{"compound": "breakdown of RhO(CH2CHCHCH2) already adsorbed on rhodium (111) into RhO* and CH2CHCHCH2*", "method": "harmonic transition-state theory on RPBE//rev-vdW-DF2", "remark": "close to its periodic image, so may depend on the cell's size", "log10 k_fwd (s⁻¹) at 200 °C": 4.8, "log10 k_fwd (s⁻¹) at 300 °C": 6.1, "log10 k_fwd (s⁻¹) at 400 °C": 7.0, "log10 of the reverse rate coefficient in s⁻¹ per surface site at 300 °C, for unit coverages of the reacting species": 9.1}
{"compound": "CH2C(a) → CH2(a) + C(a), NiSi(111), Ni/Si termination", "method": "harmonic transition-state theory on optB88-vdW//rev-vdW-DF2", "remark": "the same calculation in rev-vdW-DF2 missed its lab check on barriers; the saddle has no imaginary mode on a rigid slab", "log10 k_fwd (s⁻¹) at 200 °C": -10.2, "log10 k_fwd (s⁻¹) at 300 °C": -6.1, "log10 k_fwd (s⁻¹) at 400 °C": -3.2}
{"compound": "splitting of RuH(PF3)2* into RuH(PF3)* and PF3* on the RuAl(100) surface with aluminum as the outermost layer", "method": "harmonic transition-state theory on RPBE//rev-vdW-DF2", "remark": "only an estimate, as no saddle converged", "log10 k_fwd (s⁻¹) at 200 °C": -7.2, "log10 k_fwd (s⁻¹) at 300 °C": -3.5, "log10 k_fwd (s⁻¹) at 400 °C": -0.9}
{"compound": "SiN(CH3)2* + H* → HN(CH3)2* + Si* on NiSi2 (111), Si-terminated surface", "method": "harmonic transition-state theory on optB88-vdW//rev-vdW-DF2", "remark": "the same calculation in rev-vdW-DF2 missed its lab check on barriers; the saddle is only one stage's, and another may be higher; DFT didn't follow the whole path", "log10 of the forward rate constant in s⁻¹ at 200 °C, per site at unit coverages": 4.1, "log10 of the forward rate constant in s⁻¹ at 300 °C, per site at unit coverages": 5.8, "log10 of the forward rate constant in s⁻¹ at 400 °C, per site at unit coverages": 7.0, "log10 of the reverse rate coefficient in s⁻¹ per surface site at 300 °C, for unit coverages of the reacting species": 6.7}
{"compound": "HCl* + O* → OH* + Cl* on Al3Ti (110), Al-terminated surface", "method": "harmonic transition-state theory on RPBE//rev-vdW-DF2", "remark": "a lower minimum lies just before the saddle; no saddle was found on the path", "log10 of the forward rate constant in s⁻¹ at 200 °C, per site at unit coverages": 12.3, "log10 of the forward rate constant in s⁻¹ at 300 °C, per site at unit coverages": 12.3, "log10 of the forward rate constant in s⁻¹ at 400 °C, per site at unit coverages": 12.3}
{"compound": "the reaction CH2NH* → CHNH* + H* on Co/Si-terminated CoSi(100)", "method": "harmonic transition-state theory on RPBE//rev-vdW-DF2", "log10 k_fwd (s⁻¹) at 200 °C": 6.1, "log10 k_fwd (s⁻¹) at 300 °C": 7.4, "log10 k_fwd (s⁻¹) at 400 °C": 8.3, "log10 of the reverse rate coefficient in s⁻¹ per surface site at 300 °C, for unit coverages of the reacting species": 10.1, "log10 of the reactive sticking coefficient at 300 °C": -0.6}
{"compound": "the reaction Mo(cyclo[C(CHCH3)CHCHCHCHCH])(PhEt)* → Mo(PhEt)* + cyclo[C(CHCH3)CHCHCHCHCH]* on Mo(111)", "system": "PhEt: ethylbenzene", "method": "harmonic transition-state theory on r²SCAN+rVV10//rev-vdW-DF2", "remark": "the same calculation in rev-vdW-DF2 missed its lab check on barriers; the barrier may be too low, as DFT didn't follow the whole path", "log10 k_fwd (s⁻¹) at 200 °C": 7.4, "log10 k_fwd (s⁻¹) at 300 °C": 8.3, "log10 k_fwd (s⁻¹) at 400 °C": 9.0, "log10 of the reverse rate coefficient in s⁻¹ per surface site at 300 °C, for unit coverages of the reacting species": 6.4}
{"compound": "the reaction Ir(PF3)3* → Ir(PF3)2* + PF3* on Si-terminated IrSi(011) (axes b < a < c)", "method": "harmonic transition-state theory on optB88-vdW//rev-vdW-DF2", "remark": "the same calculation in rev-vdW-DF2 missed its lab check on barriers; the saddle has no imaginary mode on a rigid slab", "log10 k_fwd (s⁻¹) at 200 °C": 5.1, "log10 k_fwd (s⁻¹) at 300 °C": 6.4, "log10 k_fwd (s⁻¹) at 400 °C": 7.4, "log10 of the reverse rate coefficient in s⁻¹ per surface site at 300 °C, for unit coverages of the reacting species": 2.0}
{"compound": "reaction RuO(EtCp)* → RuO* + (EtCp)* on Ru(10-15)", "method": "harmonic transition-state theory on RPBE//rev-vdW-DF2", "remark": "the barrier may be too low, as DFT didn't follow the whole path", "log10 k_fwd (s⁻¹) at 200 °C": 10.4, "log10 k_fwd (s⁻¹) at 300 °C": 10.9, "log10 k_fwd (s⁻¹) at 400 °C": 11.2, "log10 of the reverse rate coefficient in s⁻¹ per surface site at 300 °C, for unit coverages of the reacting species": 5.9}
{"compound": "the reaction MoCpN* → MoN* + (Cp)* on Mo/N-terminated β-Mo2N(001)", "method": "harmonic transition-state theory on RPBE//rev-vdW-DF2", "remark": "DFT didn't follow the whole path", "log10 k_fwd (s⁻¹) at 200 °C": -2.4, "log10 k_fwd (s⁻¹) at 300 °C": 0.2, "log10 k_fwd (s⁻¹) at 400 °C": 2.0, "log10 of the reverse rate coefficient in s⁻¹ per surface site at 300 °C, for unit coverages of the reacting species": 10.9}
{"compound": "Al(CH3CH(CH2)CH3)3Cl* → Al(CH3CH(CH2)CH3)3* + Cl* on the Al/Co-terminated CoAl(110) surface", "method": "harmonic transition-state theory on optB88-vdW//rev-vdW-DF2", "remark": "the same calculation in rev-vdW-DF2 missed its lab check on barriers; the program warned about an electronic state; the barrier may be too low, as DFT didn't follow the whole path", "log10 k_fwd (s⁻¹) at 200 °C": 9.7, "log10 k_fwd (s⁻¹) at 300 °C": 10.2, "log10 k_fwd (s⁻¹) at 400 °C": 10.6, "log10 of the reverse rate coefficient in s⁻¹ per surface site at 300 °C, for unit coverages of the reacting species": 7.4}
{"compound": "Ta(CH3CH(CH2)CH3)(CH3)3Cl* + H* → Ta(CH3)3Cl* + CH3CH(CH3)CH3* on the Al-terminated Al3Ta(110) surface", "method": "harmonic transition-state theory on rev-vdW-DF2", "remark": "this method missed its lab check on barriers; a lower minimum lies just before the saddle", "log10 of the forward rate constant in s⁻¹ at 200 °C, per site at unit coverages": 6.6, "log10 of the forward rate constant in s⁻¹ at 300 °C, per site at unit coverages": 7.8, "log10 of the forward rate constant in s⁻¹ at 400 °C, per site at unit coverages": 8.6}
{"compound": "H2(ads) + I(ads) → HI(ads) + H(ads) on N/Ti-terminated TiN(100)", "method": "harmonic transition-state theory on optB88-vdW//rev-vdW-DF2", "remark": "the same calculation in rev-vdW-DF2 missed its lab check on barriers; no saddle, and the path may rise further", "log10 of the forward rate constant in s⁻¹ at 200 °C, per site at unit coverages": -6.5, "log10 of the forward rate constant in s⁻¹ at 300 °C, per site at unit coverages": -3.3, "log10 of the forward rate constant in s⁻¹ at 400 °C, per site at unit coverages": -1.0, "log10 of the reverse rate coefficient in s⁻¹ per surface site at 300 °C, for unit coverages of the reacting species": 13.0}
{"compound": "OH(ads) → H(ads) + O(ads) on γ-TiAl(110) (Al-terminated)", "method": "harmonic transition-state theory on r²SCAN+rVV10//rev-vdW-DF2", "remark": "the same calculation in rev-vdW-DF2 missed its lab check on barriers; the slab's lower magnetic state isn't used", "log10 k_fwd (s⁻¹) at 200 °C": 8.4, "log10 k_fwd (s⁻¹) at 300 °C": 9.2, "log10 k_fwd (s⁻¹) at 400 °C": 9.7, "log10 of the reverse rate coefficient in s⁻¹ per surface site at 300 °C, for unit coverages of the reacting species": -3.6}
{"compound": "CH3NC(ads) → CH2NC(ads) + H(ads) on RhAl(110) with mixed Al/Rh termination", "method": "harmonic transition-state theory on optB88-vdW//rev-vdW-DF2", "remark": "the same calculation in rev-vdW-DF2 missed its lab check on barriers; the barrier may be too low, as DFT didn't follow the whole path", "log10 k_fwd (s⁻¹) at 200 °C": -1.4, "log10 k_fwd (s⁻¹) at 300 °C": 0.9, "log10 k_fwd (s⁻¹) at 400 °C": 2.6, "log10 of the reverse rate coefficient in s⁻¹ per surface site at 300 °C, for unit coverages of the reacting species": 7.6}
{"compound": "the reaction CH3C* → CH3* + C* on Si-terminated hexagonal MoSi2(10-11)", "method": "harmonic transition-state theory on optB88-vdW//rev-vdW-DF2", "remark": "the same calculation in rev-vdW-DF2 missed its lab check on barriers", "log10 k_fwd (s⁻¹) at 200 °C": -7.9, "log10 k_fwd (s⁻¹) at 300 °C": -4.3, "log10 k_fwd (s⁻¹) at 400 °C": -1.7, "log10 of the reverse rate coefficient in s⁻¹ per surface site at 300 °C, for unit coverages of the reacting species": -5.7}
{"compound": "the reaction Sc(MeCp)* + H* → Sc* + MeCpH* on Al/Sc-terminated Al3Sc(111)", "system": "MeCpH: 1-methylcyclopentadiene", "method": "harmonic transition-state theory on r²SCAN+rVV10//rev-vdW-DF2", "remark": "the same calculation in rev-vdW-DF2 missed its lab check on barriers; only an estimate, as no saddle converged", "log10 of the forward rate constant in s⁻¹ at 200 °C, per site at unit coverages": -20.4, "log10 of the forward rate constant in s⁻¹ at 300 °C, per site at unit coverages": -14.8, "log10 of the forward rate constant in s⁻¹ at 400 °C, per site at unit coverages": -10.9, "log10 of the reverse rate coefficient in s⁻¹ per surface site at 300 °C, for unit coverages of the reacting species": 7.0}
{"compound": "the reaction Pt(CH3)* + H* → Pt* + CH4* on Si-terminated PtSi(011) (axes b < a < c)", "method": "harmonic transition-state theory on rev-vdW-DF2", "remark": "this method missed its lab check on barriers; the saddle is only one stage's, and another may be higher; DFT didn't follow the whole path", "log10 of the forward rate constant in s⁻¹ at 200 °C, per site at unit coverages": 4.6, "log10 of the forward rate constant in s⁻¹ at 300 °C, per site at unit coverages": 6.2, "log10 of the forward rate constant in s⁻¹ at 400 °C, per site at unit coverages": 7.3, "log10 of the reverse rate coefficient in s⁻¹ per surface site at 300 °C, for unit coverages of the reacting species": 9.7}
{"compound": "reaction TiCpCl3* + H* → TiCl3* + CpH* on Si-terminated C49-TiSi2(021) (axes a < c < b)", "method": "harmonic transition-state theory on optB88-vdW//rev-vdW-DF2", "remark": "the same calculation in rev-vdW-DF2 missed its lab check on barriers; only an estimate, as no saddle converged", "log10 of the forward rate constant in s⁻¹ at 200 °C, per site at unit coverages": -1.0, "log10 of the forward rate constant in s⁻¹ at 300 °C, per site at unit coverages": 1.5, "log10 of the forward rate constant in s⁻¹ at 400 °C, per site at unit coverages": 3.2}
{"compound": "surface reaction CH3NH* → CH3N* + H* on the Ni-terminated δ-Ni2Si(100) surface (axes b < a < c)", "method": "harmonic transition-state theory on optB88-vdW//rev-vdW-DF2", "remark": "the same calculation in rev-vdW-DF2 missed its lab check on barriers", "log10 k_fwd (s⁻¹) at 200 °C": -1.0, "log10 k_fwd (s⁻¹) at 300 °C": 1.5, "log10 k_fwd (s⁻¹) at 400 °C": 3.2, "log10 of the reverse rate coefficient in s⁻¹ per surface site at 300 °C, for unit coverages of the reacting species": 4.6}
{"compound": "surface reaction Al(CH3)3I_ads + Cu_ads → Al(CH3)2I_ads + Cu(CH3)_ads on Al-terminated θ-CuAl2(001)", "method": "harmonic transition-state theory on optB88-vdW//rev-vdW-DF2", "remark": "the same calculation in rev-vdW-DF2 missed its lab check on barriers; the surface itself rearranges; only an estimate, as no saddle converged", "log10 of the forward rate constant in s⁻¹ at 200 °C, per site at unit coverages": 3.0, "log10 of the forward rate constant in s⁻¹ at 300 °C, per site at unit coverages": 4.8, "log10 of the forward rate constant in s⁻¹ at 400 °C, per site at unit coverages": 6.1}
{"compound": "scission of chemisorbed SiH3 into adsorbed SiH2 and adsorbed H on CsCl-type RuSi(110) with Ru/Si termination", "method": "harmonic transition-state theory on rev-vdW-DF2", "remark": "this method missed its lab check on barriers", "log10 k_fwd (s⁻¹) at 200 °C": 7.8, "log10 k_fwd (s⁻¹) at 300 °C": 8.8, "log10 k_fwd (s⁻¹) at 400 °C": 9.6, "log10 of the reverse rate coefficient in s⁻¹ per surface site at 300 °C, for unit coverages of the reacting species": 10.7}
{"compound": "reaction cyclo[CH(SiCl)CHCHCHCH]* → (Cp)* + SiCl* on Si-terminated ZrSi2(021) (axes c < a < b)", "method": "harmonic transition-state theory on RPBE//rev-vdW-DF2", "log10 k_fwd (s⁻¹) at 200 °C": 11.2, "log10 k_fwd (s⁻¹) at 300 °C": 11.7, "log10 k_fwd (s⁻¹) at 400 °C": 12.1, "log10 of the reverse rate coefficient in s⁻¹ per surface site at 300 °C, for unit coverages of the reacting species": 4.4}
{"compound": "loss of one H from AlH2(N(CH3)3)* to form AlH(N(CH3)3)* and H* on mixed Al/Ni-terminated NiAl(110)", "method": "harmonic transition-state theory on RPBE//rev-vdW-DF2", "log10 k_fwd (s⁻¹) at 200 °C": 11.9, "log10 k_fwd (s⁻¹) at 300 °C": 12.2, "log10 k_fwd (s⁻¹) at 400 °C": 12.3, "log10 of the reverse rate coefficient in s⁻¹ per surface site at 300 °C, for unit coverages of the reacting species": 11.5}